DFT results

Q: What does r2SCAN+rVV10 give for an unsupported 6-cation-layer Hf0.5Zr0.5O2 (110) slab cleaved from the tetragonal P42/nmc phase (indexed on a 3.6 × 3.6 × 5.2 Å cell, Hf and Zr in alternate planes, 2×1 cell, bare, held to its symmetry) (remark: not checked against measurements)?
A: The E_rel of the parent crystal (reference: bulk monoclinic P21/c) is 94.9 meV per cation.

Q: What does r2SCAN on r2SCAN+rVV10 geometries give for an unsupported 6-cation-layer (001) slab cleaved from ferroelectric o-ZrO2 (Pca21) (polar axis c, bare, faces named by its polarization as cut) (remark: not checked against measurements)?
A: The E_rel of the parent crystal (reference: bulk monoclinic P21/c) is 50.0 meV per cation.

Q: What does r2SCAN on r2SCAN+rVV10 geometries give for an unsupported 8-cation-layer (101) slab cleaved from ferroelectric o-HfO2 (Pca21) (polar axis c, with 1 HF taken up on each face per 36 Å² cell) (remark: not checked against measurements)?
A: The E_rel of the parent crystal (reference: bulk monoclinic P21/c) is 61.7 meV per cation.